Simulation summary

optB86b-vdW run on Mn3Re3Cd2Ge4 in Cmmm (remark: doubtful: it includes the strain energy of another functional's geometry) finished: Mn3CdGe2–Re3CdGe2 mixing energy (P6/mmm endmembers as reference) = -14.93 meV atom⁻¹